Computed values

1. NPbSc3 (Pm-3m): r2SCAN+rVV10 work of adhesion to MgO(001) by r2SCAN+rVV10 2.26 J/m²
2. B1 CTa: r2SCAN+rVV10 work of adhesion to MgO(001) by r2SCAN+rVV10 2.30 J/m²